Simulation summary

A vacancy of Si in 3C-SiC [F-43m] (3C polytype, charge +1, spin 1/2, about C2v symmetry) was studied in DD-PBE0 on HSE06 geometries (remark: a lower, rearranged state exists; the state is in doubt; may be spin-contaminated), where its net spin on all the C atoms equals 0.95 electrons and its net spin on all the Si atoms equals 0.05 electrons.